{"compound": "potassium platinum germanide (K3Pt10Ge6)", "space_group": "Immm", "method": "r²SCAN", "density [g/cm³]": 10.63, "energy above competing phases [meV/atom]": 40, "cohesive energy [eV/atom]": 4.75, "states at Fermi level [per eV per atom]": 0.36}